Relaxed structures from a DFT study of these cases:
- an As vacancy with added H near the interface of Al2O3 on In-terminated InAs(001)
- an As vacancy near the interface of Al2O3 on In-terminated InAs(001)

They can include metastable forms and reference structures, such as a clean host or a free molecule. Learned potentials proposed many of the starting structures, and made any amorphous part.

A periodic cell (Al62As39H3In48O104), relaxed in r2SCAN:
256
Lattice="12.2171 0 0 0 12.2171 0 -0.1269 -0.2775 28.9809" pbc="T T T"
In 2.662 0.199 0.321
In 6.298 8.74 0.494
In 11.963 9.053 0.504
In 6.149 3.025 0.582
In 8.96 6.134 0.576
In 9.236 11.843 0.643
As 1.377 4.214 1.416
As 4.434 7.328 1.646
As 4.412 1.503 1.846
As 1.465 10.598 1.795
As 10.744 1.369 1.882
As 7.408 10.605 1.986
As 7.546 4.581 2.129
As 10.651 7.434 2.078
In 0.099 5.828 3.249
In 3.03 8.995 3.23
In 2.875 3.043 3.311
In 9.175 2.957 3.388
In 9.068 9.063 3.411
In 5.922 12.182 3.437
In 5.914 6.058 3.494
In 0.03 12.103 3.455
As 1.523 7.469 4.815
As 7.587 1.43 4.892
As 1.512 1.46 4.944
As 4.417 4.469 4.947
As 10.731 4.458 4.905
As 7.536 7.566 4.945
As 4.476 10.529 4.886
As 10.639 10.582 4.916
In 6.046 2.96 6.417
In 9.132 6.013 6.382
In 12.179 8.996 6.372
In 3.023 12.11 6.439
In -0.022 2.954 6.489
In 3.002 6.056 6.499
In 6.053 9.088 6.477
In 9.097 12.102 6.451
As 7.562 4.528 7.922
As 1.509 10.525 7.91
As 4.56 1.415 7.981
As 10.637 1.423 7.959
As 1.489 4.508 8.014
As 4.592 7.529 8.026
As 10.633 7.528 7.965
As 7.569 10.599 8.022
In 9.098 3.004 9.418
In -0.003 12.083 9.402
In 3.082 3.016 9.509
In -0.038 6.042 9.533
In 9.063 9.009 9.537
In 3.095 9.11 9.508
In 6.088 5.986 9.606
In 6.043 12.108 9.581
As 1.558 1.389 10.926
As 10.681 10.591 10.929
As 7.551 1.557 10.985
As 10.585 4.507 10.996
As 1.594 7.539 10.978
As 4.576 4.444 11.173
As 7.591 7.503 11.176
As 4.495 10.647 11.16
In 9.244 0.088 12.313
In 12.075 2.804 12.312
In 0.136 9.184 12.409
In 3.035 0.098 12.71
H 10.709 1.435 12.731
In 9.147 5.945 12.726
In 2.974 5.993 12.651
In 5.99 9.037 12.688
In 6.106 2.903 12.773
As 11.04 7.467 13.81
As 7.716 10.749 13.877
As 1.438 4.207 14.059
As 1.175 10.973 14.071
As 7.779 4.262 14.311
As 4.428 7.498 14.295
As 4.719 1.289 14.406
In 9.289 8.992 14.997
H 8.138 7.62 15.179
In 2.858 9.508 15.385
In 0.122 5.911 15.519
In 3.379 3.219 15.611
In 9.229 2.124 15.656
In 11.583 -0.149 16.033
In 6.286 5.796 16.027
In 6.376 11.583 16.025
O 10.861 9.991 16.217
O 7.39 1.283 16.31
O 4.663 10.054 16.359
O 4.227 4.975 16.577
O 10.854 5.776 16.825
O 1.634 6.626 16.925
O 6.412 7.733 16.912
O 1.402 -0.044 17.152
O 7.957 10.314 17.236
O 2.503 2.593 17.432
O 7.9 5.328 17.416
Al 4.98 8.63 17.377
O 1.776 9.446 17.399
Al 9.42 6.27 17.549
O 9.466 3.013 17.588
O 9.282 8.066 17.605
O 11.646 1.406 17.736
Al 3.167 5.923 17.653
Al 10.608 9.269 17.78
Al 7.574 8.657 17.927
Al 1.162 1.501 17.965
Al 1.186 7.934 18.043
Al 7.237 1.385 18.054
O 6.05 0.084 18.22
O 3.917 7.477 18.212
Al 1.902 10.967 18.306
Al 8.409 4.008 18.591
Al 8.626 11.195 18.62
O 8.718 0.7 18.706
O 11.793 8.366 18.721
O 5.866 9.512 18.65
O 10.368 10.751 18.735
Al 10.418 2.099 18.831
O 6.934 2.954 18.803
O 2.552 4.869 19.009
O 3.456 11.152 18.956
Al 2.903 3.131 19.099
Al 5.136 11.113 19.079
O 9.457 5.615 19.265
O 5.473 5.124 19.453
O 7.469 7.639 19.462
O 1.806 7.425 19.578
O 1.657 1.965 19.67
O 11.695 3.354 19.678
O 0.798 11.429 19.763
O 8.058 10.111 19.897
Al 6.197 6.521 20.049
O 4.3 2.612 20.084
O 9.334 3.222 20.11
Al 5.84 3.563 20.078
Al 11.229 11.497 20.083
O 12.06 5.985 20.177
Al 3.439 7.81 20.21
O 10.737 0.958 20.34
Al 10.75 4.745 20.263
Al 1.644 5.699 20.387
Al 11.588 7.695 20.432
Al 6.525 9.109 20.399
O 5.185 7.859 20.555
Al 8.879 6.622 20.731
O 9.846 8.095 20.825
O 5.577 10.688 20.823
Al 0.536 2.706 20.983
O 2.982 9.305 21.169
Al 1.622 -0.144 21.276
O 7.33 6.085 21.337
O 3.048 6.423 21.336
Al 9.933 2.168 21.423
Al 8.958 9.697 21.404
O 10.613 10.511 21.443
O 1.455 4.196 21.5
O 3.37 -0.028 21.552
Al 4.219 1.574 21.609
O 6.691 3.544 21.626
O 5.937 1.023 21.658
O 9.982 5.498 21.715
O 0.203 8.159 21.88
O 0.971 1.275 22.04
O 7.381 8.805 22.035
Al 4.069 10.501 21.959
O 11.301 2.803 22.336
Al 1.609 9.198 22.328
O 0.867 10.837 22.317
O 8.296 11.187 22.288
Al 6.581 11.682 22.286
O 8.735 1.682 22.552
Al 6.993 2.126 22.653
Al 7.002 5.13 22.768
Al 3.937 6.402 22.836
O 3.819 2.623 22.908
O 5.189 5.144 22.941
Al 11.459 10.759 23.003
O 5.37 10.838 23.2
Al 1.321 4.576 23.262
O 4.768 7.866 23.255
O 10.856 0.197 23.449
O -0.047 5.632 23.408
Al 8.95 0.127 23.523
Al -0.016 1.587 23.507
O 8.454 4.407 23.512
Al 10.257 5.233 23.502
Al 6.481 8.124 23.456
O 3.018 10.364 23.566
Al -0.06 7.482 23.72
O 7.102 0.507 23.828
O 1.735 8.203 23.75
Al 4.72 3.715 23.877
O 2.723 5.536 23.936
O 7.15 6.582 24.041
O 11.485 9.388 24.098
O 6.307 2.853 24.184
O 0.95 3.11 24.186
O 10.322 6.892 24.226
Al 4.25 11.284 24.439
O 4.487 0.662 25.043
Al 2.646 9.148 24.971
O 6.546 9.054 25.028
O 8.917 11.28 24.988
O 0.703 0.846 25.144
Al 8.332 3.635 25.101
O 10.094 4.13 25.203
Al 6.456 1.263 25.355
O 4.46 4.544 25.494
Al 3.301 5.929 25.618
O 0.284 7.523 25.611
Al 7.451 10.447 25.598
O 3.508 7.724 25.741
Al 1.287 2.444 25.787
Al 7.277 6.404 25.828
Al 11.965 9.297 25.834
O 4.18 10.136 25.78
O 8.162 2.003 25.862
O 1.422 10.123 25.937
Al 10.417 6.96 25.977
O 7.239 4.613 26.157
Al 5.136 8.412 26.201
O 6.422 11.731 26.267
O 11.388 10.949 26.362
Al 0.707 11.765 26.364
O 8.729 7.099 26.517
Al 4.065 1.394 26.599
O 2.755 2.423 26.623
O 5.817 6.87 26.634
Al 9.706 11.129 26.602
O 5.607 2.254 26.696
Al 5.617 4.058 26.735
Al 10.906 4.034 26.753
O 0.172 3.117 26.94
O 10.684 8.502 26.861
O 2.223 5.636 26.99
O 11.352 5.727 26.981
O 8.381 9.97 27
Al 0.71 6.609 27.097
Al 5.057 10.972 27.12
Al 8.719 1.796 27.574
O 3.991 -0.015 27.721
O 9.503 0.221 27.704
O 5.439 9.395 27.748
O 10.054 2.919 27.84
Al 9.096 8.568 27.778
O 0.963 0.368 27.94
H 9.112 5.038 28.096
O 4.979 4.273 28.368
O 0.918 7.612 28.458
In 11.928 2.064 28.75
O 7.542 1.642 28.816
In 3.128 5.209 28.948
O 10.049 9.773 28.94
O 8.036 7.749 28.973

A periodic cell (Al62As39H3In48O104), relaxed in r2SCAN:
256
Lattice="12.2171 0 0 0 12.2171 0 -0.1269 -0.2775 28.9809" pbc="T T T"
In 3.293 5.45 0.022
O 10.139 10.037 0.001
In 2.693 0.18 0.328
In 8.954 6.133 0.546
In 6.313 8.746 0.502
In 11.942 9.041 0.477
In 6.171 2.985 0.603
In 9.221 11.854 0.626
As 1.388 4.196 1.438
As 4.447 7.327 1.639
As 1.457 10.582 1.778
As 10.739 1.346 1.897
As 4.411 1.493 1.861
As 7.406 10.607 1.986
As 7.56 4.575 2.116
As 10.643 7.416 2.06
In 0.087 5.812 3.232
In 3.009 8.974 3.202
In 2.868 3.023 3.324
In 9.178 2.942 3.371
In 9.062 9.046 3.387
In 0.028 12.078 3.441
In 5.903 12.159 3.436
In 5.916 6.049 3.474
As 1.51 7.452 4.791
As 1.492 1.439 4.938
As 7.576 1.416 4.862
As 10.724 4.44 4.888
As 4.414 4.464 4.929
As 7.521 7.559 4.93
As 4.452 10.499 4.868
As 10.622 10.57 4.892
In 9.108 5.984 6.341
In 12.166 8.985 6.327
In 6.041 2.945 6.376
In 2.988 12.069 6.409
In 9.068 12.082 6.416
In 12.171 2.931 6.473
In 2.971 6.027 6.473
In 6.028 9.072 6.462
As 4.532 1.397 7.908
As 10.596 1.403 7.933
As 7.56 4.487 7.89
As 10.617 7.511 7.892
As 1.45 10.526 7.894
As 1.459 4.483 7.997
As 4.545 7.516 7.992
As 7.548 10.59 8.004
In 9.11 2.998 9.416
In 12.163 12.095 9.396
In 5.995 -0.092 9.518
In 3.041 2.943 9.454
In 6.065 5.961 9.518
In 12.115 6.022 9.478
In 9.077 8.983 9.466
In 3.033 9.095 9.46
As 1.477 1.403 10.911
As 1.502 7.541 10.917
As 10.672 10.546 10.938
As 7.518 1.555 10.976
As 10.575 4.509 10.987
As 4.565 4.39 11.053
As 7.591 7.463 11.068
As 4.463 10.63 11.079
In 8.844 11.917 12.179
In 12.053 2.837 12.378
In 2.939 5.942 12.445
In 5.978 8.981 12.521
In 0.059 9.076 12.48
In 2.876 -0.048 12.607
In 6.065 2.939 12.743
In 9.071 5.909 12.684
H 10.916 1.765 13.192
As 1.393 4.354 13.939
As 10.846 7.465 13.9
As 4.373 7.483 14.003
As 7.499 10.632 13.96
As 1.22 10.775 14.14
As 4.456 1.369 14.216
As 7.681 4.293 14.348
In 9.247 9.125 15.164
In 9.161 1.924 15.418
In 3.166 3.259 15.512
In 0.023 5.907 15.526
H 8.204 7.719 15.6
In 2.851 9.219 15.553
In 5.862 5.897 15.658
In 5.838 11.851 15.738
O 7.268 1.168 16.019
In 11.595 11.982 15.979
O 4.716 10.062 16.131
O 10.961 9.93 16.284
O 4.036 4.974 16.472
O 10.981 5.113 16.846
O 6.38 7.517 16.924
O 1.409 6.678 16.981
O 1.185 0.056 17.227
O 3.755 7.679 17.209
Al 5.144 8.724 17.223
O 2.371 2.617 17.347
O 8.254 9.801 17.266
O 8.977 2.583 17.4
Al 3.056 6.056 17.533
O 1.731 9.594 17.487
O 9.722 7.721 17.58
Al 7.933 8.062 17.594
O 8.165 5.302 17.733
Al 9.802 5.942 17.731
Al 7.24 1.311 17.784
O 11.449 1.626 17.789
Al 10.739 9.176 17.853
O 5.953 0.077 17.964
Al 0.951 1.645 17.954
Al 1.333 8.032 18.132
Al 1.826 11.119 18.381
O 8.628 0.423 18.493
Al 8.234 3.745 18.484
Al 8.647 10.916 18.543
O 5.693 9.604 18.611
Al 9.957 1.713 18.741
O 6.727 2.781 18.69
O 10.415 10.647 18.811
O 2.626 4.888 18.947
O 11.987 8.43 18.905
O 3.393 11.433 18.94
Al 2.935 3.146 18.966
Al 5.07 11.21 19.008
O 7.554 7.682 19.322
O 5.532 5.114 19.41
O 2.359 7.371 19.383
O 9.973 5.872 19.479
O 1.59 2.134 19.603
O 9.188 3.033 19.841
Al 6.356 6.498 19.918
O 0.761 11.52 19.883
Al 5.816 3.529 20.028
O 8.026 10.192 19.971
O 4.236 2.639 20.076
Al 6.552 9.149 20.21
Al 11.175 11.499 20.168
O 10.599 0.928 20.323
O 0.203 6.166 20.338
Al 1.931 5.722 20.412
O 5.252 7.816 20.371
O 11.532 3.383 20.45
Al 11.102 5.03 20.514
Al 11.636 7.815 20.57
Al 3.541 7.915 20.564
Al 9.048 6.613 20.84
O 5.534 10.776 20.776
Al 0.818 2.806 21.043
O 9.89 8.153 20.963
O 7.446 6.08 21.266
O 2.974 9.426 21.257
Al 1.53 -0.059 21.409
Al 10.079 2.404 21.363
Al 8.919 9.724 21.448
O 3.098 6.499 21.515
O 10.597 10.528 21.54
O 3.287 0.093 21.619
Al 4.221 1.652 21.637
O 6.691 3.58 21.571
O 1.705 4.238 21.564
O 5.918 1.085 21.66
O 10.104 5.515 21.87
Al 4.077 10.661 21.942
O 0.3 8.278 21.968
O 7.347 8.802 21.951
O 0.825 1.402 22.1
Al 6.591 11.739 22.248
O 8.762 1.683 22.348
O 8.27 11.17 22.349
Al 1.654 9.342 22.518
O 0.839 10.94 22.468
Al 7.065 2.179 22.609
Al 7.081 5.145 22.729
O 3.819 2.708 22.931
O 10.991 2.983 22.912
O 5.278 5.167 23.003
Al 4.035 6.41 22.974
Al 11.417 10.773 23.108
O 4.823 7.922 23.184
O 5.357 10.943 23.185
Al 1.503 4.588 23.347
Al 8.976 0.208 23.447
O 0.129 5.621 23.414
Al 6.536 8.155 23.401
O 10.85 0.227 23.507
O 8.46 4.336 23.519
Al 12.073 1.704 23.645
Al 10.448 4.973 23.584
O 3.01 10.412 23.612
O 7.155 0.586 23.792
Al 0.018 7.439 23.797
O 1.792 8.235 23.85
Al 4.781 3.734 23.921
O 2.842 5.574 24.049
O 7.231 6.619 23.986
O 6.332 2.855 24.184
O 11.497 9.378 24.181
O 1.075 3.146 24.266
O 10.469 6.743 24.292
Al 4.261 11.326 24.46
O 8.942 11.347 24.949
O 6.58 9.087 24.978
O 4.492 0.704 25.066
Al 8.351 3.635 25.127
Al 2.683 9.181 25.071
O 0.644 0.904 25.231
Al 6.491 1.293 25.335
O 10.085 4.148 25.329
Al 7.497 10.478 25.538
O 4.507 4.523 25.556
Al 3.41 5.954 25.729
O 0.368 7.523 25.689
Al 7.332 6.41 25.776
O 3.575 7.755 25.787
O 4.221 10.163 25.791
O 8.182 2.016 25.898
Al 1.322 2.468 25.87
Al 11.999 9.279 25.903
Al 10.465 6.915 26.025
O 1.449 10.152 26.014
O 7.27 4.631 26.165
Al 5.213 8.441 26.182
O 6.458 11.746 26.226
O 11.4 10.929 26.414
Al 0.697 11.786 26.411
O 8.761 7.122 26.495
Al 9.718 11.187 26.547
Al 4.108 1.404 26.643
O 5.852 6.869 26.557
O 5.655 2.254 26.725
O 2.771 2.396 26.744
Al 5.677 4.054 26.777
Al 10.911 4.043 26.863
O 8.441 9.978 26.933
O 0.187 3.131 27.014
O 10.747 8.45 26.951
O 2.296 5.649 27.064
O 11.407 5.723 27.07
Al 5.124 10.986 27.124
Al 0.766 6.604 27.17
Al 8.736 1.798 27.604
O 9.533 0.232 27.7
O 5.522 9.404 27.728
O 4.056 -0.019 27.753
Al 9.11 8.583 27.766
O 10.064 2.915 27.935
O 0.97 0.362 27.993
H 9.107 5.047 28.058
O 5.032 4.27 28.407
O 0.976 7.593 28.542
In 11.949 2.048 28.803
O 7.564 1.581 28.85
O 8.029 7.744 28.939

A periodic cell (Al62As39H3In48O104, charge +1, net moment 1 μB), relaxed in r2SCAN:
256
Lattice="12.2171 0 0 0 12.2171 0 -0.1269 -0.2775 28.9809" pbc="T T T"
O 8.162 8.014 0.022
In 2.673 0.217 0.327
In 11.898 9.196 0.417
In 6.292 8.75 0.498
In 6.182 2.981 0.557
In 8.973 6.132 0.618
In 9.088 12.007 0.654
As 1.35 4.251 1.394
As 4.404 7.356 1.625
As 4.4 1.543 1.844
As 1.425 10.646 1.784
As 10.717 1.421 1.897
As 10.648 7.548 2.03
As 7.378 10.627 1.991
As 7.509 4.593 2.115
In 0.091 5.919 3.199
In 2.993 9.035 3.197
In 2.846 3.099 3.29
In 5.896 0.003 3.438
In 9.166 3.024 3.391
In 9.054 9.118 3.419
In 0.001 12.15 3.448
In 5.879 6.096 3.465
As 1.486 7.543 4.802
As 1.469 1.529 4.925
As 7.55 1.503 4.873
As 4.375 4.532 4.932
As 10.707 4.563 4.869
As 7.488 7.621 4.917
As 4.417 10.585 4.865
As 10.599 10.657 4.919
In 2.971 -0.041 6.415
In 9.056 -0.022 6.43
In 6.001 3.03 6.393
In 12.136 3.027 6.447
In 9.096 6.093 6.354
In 12.14 9.065 6.356
In 6.007 9.16 6.441
In 2.958 6.125 6.471
As 4.499 1.494 7.95
As 7.518 4.613 7.893
As 10.572 7.622 7.943
As 1.435 10.624 7.902
As 10.582 1.516 7.951
As 1.417 4.593 7.974
As 4.524 7.628 8.001
As 7.506 10.7 7.981
In 12.13 -0.057 9.412
In 2.975 3.067 9.443
In 9.028 3.092 9.404
In 5.996 -0.002 9.54
In 6.051 6.102 9.542
In 12.094 6.109 9.485
In 3.017 9.204 9.477
In 9.039 9.167 9.486
As 1.412 1.531 10.934
As 1.477 7.65 10.936
As 7.554 1.578 10.99
As 4.488 4.541 11.046
As 10.555 4.557 10.988
As 10.565 10.74 10.991
As 7.518 7.692 11.103
As 4.439 10.748 11.124
In -0.01 9.246 12.391
In 9.226 0.247 12.544
In 11.951 2.866 12.479
In 2.885 6.069 12.507
In 9.181 6.198 12.52
In 2.93 0.18 12.589
In 5.99 2.969 12.571
In 5.983 9.231 12.687
H 10.617 1.575 13.128
As 10.919 7.605 13.898
As 1.411 4.359 13.975
As 7.47 4.677 13.982
As 7.596 10.95 14.021
As 4.269 7.67 14.091
As 1.173 10.997 14.057
As 4.525 1.499 14.285
H 7.918 7.828 15.11
In 9.141 9.129 15.061
In 2.826 9.534 15.431
In 0.042 5.948 15.476
In 3.229 3.376 15.584
In 5.855 6.08 15.581
In 6.028 -0.124 15.819
In 8.485 3.377 15.945
O 10.983 9.812 16.247
O 7.308 1.653 16.319
In 12.088 11.572 16.349
O 4.618 10.038 16.361
O 4.09 5.116 16.495
O 10.665 5.226 16.472
O 1.506 6.664 16.941
O 6.349 7.602 16.928
O 1.72 -0.056 17.299
O 2.528 2.643 17.428
O 7.986 4.941 17.381
Al 5.022 8.674 17.411
O 1.652 9.506 17.446
O 8.543 9.884 17.403
Al 9.486 5.912 17.489
O 9.353 7.649 17.469
O 11.749 1.189 17.64
Al 3.071 6.007 17.648
O 9.51 2.896 17.704
Al 7.685 8.349 17.846
Al 10.411 9.132 17.778
Al 7.364 1.34 18.042
Al 1.255 1.5 17.986
O 6.147 0.038 18.071
Al 1.087 7.967 18.072
O 3.87 7.549 18.182
Al 2.079 10.902 18.459
O 8.834 0.563 18.599
O 6.116 9.488 18.564
O 11.675 8.239 18.717
Al 8.821 11.061 18.691
Al 10.511 1.89 18.792
Al 8.492 3.852 18.833
O 10.571 10.671 18.767
O 7.031 2.797 18.974
O 2.579 4.888 18.999
O 3.673 10.885 18.98
Al 5.345 11.047 19.044
Al 2.966 3.154 19.11
O 9.508 5.457 19.277
O 5.545 5.047 19.462
O 7.572 7.539 19.456
O 11.75 3.223 19.63
O 1.792 7.423 19.566
O 1.742 1.954 19.668
O 0.949 11.372 19.841
Al 6.237 6.465 20.049
O 8.168 10.127 20.013
O 4.344 2.57 20.091
Al 5.886 3.5 20.132
O 9.415 3.108 20.235
O 12.081 5.892 20.18
Al 3.466 7.81 20.168
Al 11.37 11.366 20.153
O 10.811 0.825 20.332
Al 10.806 4.601 20.322
Al 1.67 5.685 20.394
Al 11.599 7.609 20.447
O 5.244 7.854 20.44
Al 6.652 9.063 20.373
Al 8.928 6.535 20.739
O 5.698 10.635 20.8
O 9.876 8.016 20.866
Al 0.614 2.653 20.983
O 3.012 9.27 21.162
O 7.367 6.029 21.342
O 3.095 6.413 21.298
Al 1.712 -0.204 21.382
O 3.461 -0.087 21.533
Al 10.022 2.005 21.476
O 1.492 4.171 21.498
Al 9.025 9.631 21.503
O 10.682 10.432 21.496
Al 4.296 1.518 21.617
O 6.023 0.971 21.679
O 6.735 3.502 21.675
O 10.02 5.42 21.728
O 0.252 8.099 21.87
Al 4.16 10.428 21.929
O 7.431 8.734 22.035
O 1.064 1.242 22.065
O 11.385 2.737 22.308
Al 1.652 9.149 22.337
Al 6.68 11.632 22.328
O 0.904 10.793 22.368
O 8.384 11.093 22.435
O 8.803 1.599 22.618
Al 7.065 2.081 22.693
Al 7.02 5.096 22.788
Al 3.963 6.376 22.817
O 3.859 2.575 22.893
O 5.204 5.107 22.935
Al 11.497 10.732 23.057
O 4.81 7.85 23.165
O 5.423 10.801 23.185
Al 1.341 4.557 23.268
O -0.032 5.604 23.421
O 10.923 0.176 23.473
Al 0.063 1.556 23.531
O 8.469 4.376 23.536
Al 10.268 5.203 23.525
Al 6.509 8.104 23.46
O 3.077 10.318 23.535
Al 9.014 0.061 23.669
Al -0.049 7.461 23.722
O 1.752 8.172 23.769
O 7.151 0.447 23.881
Al 4.744 3.672 23.872
O 2.743 5.523 23.919
O 7.149 6.547 24.049
O 11.507 9.34 24.099
O 6.321 2.801 24.201
O 0.988 3.094 24.2
O 10.321 6.869 24.21
Al 4.294 11.257 24.418
O 4.498 0.639 25.036
O 6.567 9.047 25.02
Al 2.685 9.136 24.963
Al 8.36 3.613 25.126
O 9.012 11.222 25.132
O 0.766 0.831 25.153
O 10.122 4.12 25.211
Al 6.473 1.229 25.378
O 4.473 4.521 25.485
Al 3.316 5.914 25.61
O 0.25 7.505 25.615
Al 7.488 10.452 25.616
O 3.559 7.702 25.699
Al 1.315 2.436 25.812
Al 7.277 6.36 25.831
Al 11.989 9.29 25.832
O 4.203 10.12 25.765
O 8.178 1.981 25.865
O 1.458 10.109 25.907
Al 10.44 6.954 25.959
O 7.245 4.577 26.168
Al 5.168 8.401 26.205
O 6.425 11.722 26.281
O 11.441 10.925 26.391
Al 0.742 11.747 26.37
O 8.74 7.025 26.522
Al 4.075 1.368 26.596
O 2.792 2.434 26.633
O 5.625 2.221 26.722
Al 5.619 4.026 26.733
O 5.843 6.86 26.652
Al 10.926 4.035 26.767
O 10.601 8.544 26.788
Al 9.778 10.901 26.888
O 0.188 3.111 26.951
O 2.237 5.667 26.998
O 11.362 5.732 26.999
Al 0.716 6.625 27.109
O 8.243 9.894 27.069
Al 5.059 10.953 27.12
Al 8.752 1.752 27.552
O 3.989 -0.035 27.719
O 9.538 0.201 27.71
Al 9.005 8.476 27.717
O 10.053 2.91 27.825
O 5.402 9.375 27.76
O 0.985 0.379 27.936
H 9.178 5.026 28.155
O 4.997 4.25 28.367
O 0.856 7.748 28.381
In 11.907 2.03 28.739
O 10.038 9.972 28.725
O 7.597 1.55 28.839
In 3.158 5.179 28.948
